Task: estimate the r2SCAN+SOC result for neutral V<sub>Si</sub> (site 3 of 6) in SnSi<sub>6</sub>CGe<sub>6</sub> [P1, no. 1] (28-atom simulation cell).
Answer: DOS within ~0.4 eV of E<sub>F</sub> 0.190 states/eV per atom

Q: What does BEEF-vdW give for a neutral Te-on-Y antisite (next to 3 In, 2 Te and 10 Y) in Y10In3Te3 [P-62m] (32-atom cell)?
A: The DOS within ~0.4 eV of E<sub>F</sub> is 0.889 states/eV per atom.

Q: What does rev-vdW-DF2 give for neutral V<sub>Pt</sub> (site 3 of 3) in Ca<sub>2</sub>Pt<sub>4</sub>Ga<sub>3</sub>Al [P-4m2, no. 115] (30-atom simulation cell)?
A: The DOS within ~0.4 eV of E<sub>F</sub> is 0.432 states/eV per atom.

Q: What does HISS give for neutral V<sub>Zn</sub> in RhZnSb [F-43m, no. 216] (24-atom simulation cell)?
A: The DOS within ~0.4 eV of E<sub>F</sub> is 0.415 states/eV per atom.

Task: estimate the r2SCAN+rVV10 result for a neutral Ga-on-Fe antisite (site 2 of 2) in MnFe6Ga [P-6m2] (24-atom cell).
Answer: DOS within ~0.4 eV of E<sub>F</sub> 0.645 states/eV per atom, spin polarization near the Fermi level -48.66 %, M<sub>tot</sub> per cell 57.38 μ_B and largest single-site spin moment (m<sub>max</sub>) 3.830 μ_B

Q: What does r2SCAN+D3(BJ) give for Nb<sub>Ta</sub> in Ta<sub>2</sub>Pt<sub>3</sub>S<sub>2</sub>Se<sub>8</sub> [P-1, no. 2] (substitution level 1/4)?
A: The DOS within ~0.4 eV of E<sub>F</sub> is 0.275 states/eV per atom.

Q: What does DFT-PBEsol give for the neutral vanadium self-interstitial in Ti<sub>5</sub>VAlC<sub>3</sub> [R3m, no. 160] (40-atom simulation cell) (remark: doubtful: the cells may differ in a second way, such as a distortion that only some of them made, so their differences needn't come from the stated change)?
A: The DOS within ~0.4 eV of E<sub>F</sub> is 0.617 states/eV per atom, the spin polarization near the Fermi level is -1.02 % and the M<sub>tot</sub> per cell is 1.564 μ_B.

Q: What does DFT-PBEsol give for Na<sub>Ca</sub> in CaFePN [P4/nmm, no. 129] (substitution level 1/8)?
A: The DOS within ~0.4 eV of E<sub>F</sub> is 0.348 states/eV per atom.

Task: estimate the DFT-PBEsol result for K<sub>Ba</sub> (site 1 of 2) in Ba<sub>3</sub>ScIr<sub>2</sub>O<sub>9</sub> [P-3m1, no. 164] (substitution level 1/6).
Answer: DOS within ~0.4 eV of E<sub>F</sub> 0.596 states/eV per atom, M<sub>tot</sub> per cell 0.003 μ_B and largest single-site spin moment (m<sub>max</sub>) 0.001 μ_B

Task: estimate the HISS result for Mn<sub>Ni</sub> in Ti<sub>4</sub>NiCu [P4/mmm, no. 123] (substitution level 1/4).
Answer: DOS within ~0.4 eV of E<sub>F</sub> 0.489 states/eV per atom

Task: estimate the hybrid DFT (HSE06) result for Hf<sub>2</sub>TiSi<sub>2</sub> [P4/mbm, no. 127].
Answer: DOS within ~0.4 eV of E<sub>F</sub> 0.558 states/eV per atom

Q: What does N12 give for neutral V<sub>Ir</sub> (site 1 of 3) in Y<sub>2</sub>Ir<sub>4</sub>Ge<sub>3</sub>Si [P-4m2, no. 115] (30-atom simulation cell)?
A: The DOS within ~0.4 eV of E<sub>F</sub> is 0.526 states/eV per atom.

Task: estimate the DFT-PBEsol result for a neutral Al vacancy (next to 2 N) in Ga4Al4N5As3 [Cm] (32-atom cell).
Answer: DOS within ~0.4 eV of E<sub>F</sub> 0.159 states/eV per atom

Q: What does hybrid DFT (HSE06) give for neutral V<sub>Ni</sub> (next to 2 In, 6 Ni, 2 Sb and 1 Sn) in Ni<sub>6</sub>In<sub>2</sub>SnSb [Pmm2, no. 25] (30-atom simulation cell)?
A: The DOS within ~0.4 eV of E<sub>F</sub> is 0.380 states/eV per atom.

Q: What does DFT (r2SCAN) give for InGaB<sub>2</sub>As<sub>3</sub>Sb [P1, no. 1]?
A: The DOS within ~0.4 eV of E<sub>F</sub> is 0.094 states/eV per atom and the mixing enthalpy with respect to Cm In<sub>2</sub>B<sub>2</sub>As<sub>3</sub>Sb and Cm Ga<sub>2</sub>B<sub>2</sub>As<sub>3</sub>Sb is 16.75 meV per atom.

Task: estimate the DFT-PBEsol result for Sr<sub>2</sub>Pd<sub>4</sub>Ga<sub>3</sub>Al [P-4m2, no. 115].
Answer: DOS within ~0.4 eV of E<sub>F</sub> 0.540 states/eV per atom

Task: estimate the HSE12s result for Ir<sub>Ta</sub> (13-fold site) in Ta<sub>2</sub>Se [P4/nmm, no. 129] (substitution level 1/16).
Answer: DOS within ~0.4 eV of E<sub>F</sub> 0.440 states/eV per atom

Task: estimate the DFT (r2SCAN) result for LaCeCuO4 [Cmcm] (remark: doubtful).
Answer: DOS within ~0.4 eV of E<sub>F</sub> 0.381 states/eV per atom

Q: What does DFT-PBEsol give for neutral H<sub>i</sub> in YSc<sub>2</sub>S<sub>3</sub> [P-3m1, no. 164] (24-atom simulation cell)?
A: The DOS within ~0.4 eV of E<sub>F</sub> is 0.458 states/eV per atom.

Task: estimate the r2SCAN+D3(BJ)-ATM result for Magnéli phase Ti<sub>6</sub>O<sub>11</sub>.
Answer: DOS within ~0.4 eV of E<sub>F</sub> 0.422 states/eV per atom, spin polarization near the Fermi level 53.04 % and largest single-site spin moment (m<sub>max</sub>) 0.387 μ_B

Task: estimate the DFT (r2SCAN) result for neutral Vac<sub>V</sub> in VMn<sub>2</sub>Al<sub>5</sub> [I4/mmm, no. 139] (32-atom simulation cell) (remark: doubtful).
Answer: DOS within ~0.4 eV of E<sub>F</sub> 0.393 states/eV per atom, spin polarization near the Fermi level -16.14 %, M<sub>tot</sub> per cell 20.67 μ_B and largest single-site spin moment (m<sub>max</sub>) 2.936 μ_B

Task: estimate the optB88-vdW result for Ga<sub>B</sub> in Mg<sub>2</sub>B [P-3m1, no. 164] (substitution level 1/18).
Answer: DOS within ~0.4 eV of E<sub>F</sub> 0.317 states/eV per atom

Task: estimate the DFT (LDA) result for Ru<sub>Fe</sub> in ScMnFe<sub>4</sub> [F-43m, no. 216] (substitution level 1/16).
Answer: DOS within ~0.4 eV of E<sub>F</sub> 1.212 states/eV per atom, spin polarization near the Fermi level 15.28 %, M<sub>tot</sub> per cell 39.07 μ_B and largest single-site spin moment (m<sub>max</sub>) 3.294 μ_B

Q: What does DFT-PBEsol give for a neutral Ta vacancy in TaVRuAl [F-43m] (32-atom cell)?
A: The DOS within ~0.4 eV of E<sub>F</sub> is 0.604 states/eV per atom, the spin polarization near the Fermi level is 28.08 %, the M<sub>tot</sub> per cell is 18.91 μ_B and the largest single-site spin moment (m<sub>max</sub>) is 1.852 μ_B.

Q: What does DFT-PBEsol give for neutral Fe<sub>Ru</sub> in VRuFePt [Pmmm, no. 47] (32-atom simulation cell) (remark: doubtful)?
A: The DOS within ~0.4 eV of E<sub>F</sub> is 0.891 states/eV per atom, the spin polarization near the Fermi level is -22.40 %, the M<sub>tot</sub> per cell is 12.49 μ_B and the largest single-site spin moment (m<sub>max</sub>) is 1.913 μ_B.

Task: estimate the DFT-PBEsol result for CaCuSb [P6<sub>3</sub>/mmc, no. 194].
Answer: DOS within ~0.4 eV of E<sub>F</sub> 0.182 states/eV per atom

Q: What does rMS-RPBEl give for Cr substituting for Fe in Fe2PtPdSi2 [P4mm] (1 in 8)?
A: The DOS within ~0.4 eV of E<sub>F</sub> is 0.524 states/eV per atom, the spin polarization near the Fermi level is -54.59 %, the M<sub>tot</sub> per cell is 16.79 μ_B and the largest single-site spin moment (m<sub>max</sub>) is 2.588 μ_B.

Q: What does r2SCAN+SOC give for In<sub>Al</sub> in MnAl<sub>12</sub> [Im-3, no. 204] (substitution level 1/24)?
A: The DOS within ~0.4 eV of E<sub>F</sub> is 0.289 states/eV per atom.

Task: estimate the hybrid DFT (HSE06) result for Fe substituting for Al (next to 8 Al, 1 Cu, 2 Ti and 1 W) in Ti2WCuAl8 [Amm2] (1 in 24).
Answer: DOS within ~0.4 eV of E<sub>F</sub> 0.274 states/eV per atom, spin polarization near the Fermi level -2.36 %, M<sub>tot</sub> per cell 2.329 μ_B and largest single-site spin moment (m<sub>max</sub>) 2.884 μ_B

Task: estimate the DFT (LDA) result for ordered NbTe<sub>0.25</sub>S<sub>1.75</sub> [P3m1, no. 156].
Answer: DOS within ~0.4 eV of E<sub>F</sub> 0.550 states/eV per atom

Q: What does TM give for neutral S<sub>i</sub> in CaCu<sub>3</sub>S<sub>3</sub> [R-3, no. 148] (28-atom simulation cell)?
A: The DOS within ~0.4 eV of E<sub>F</sub> is 0.558 states/eV per atom.

Task: estimate the hybrid DFT (HSE06) result for In substituting for Mg in MgLaY [I4mm] (1 in 9).
Answer: DOS within ~0.4 eV of E<sub>F</sub> 1.000 states/eV per atom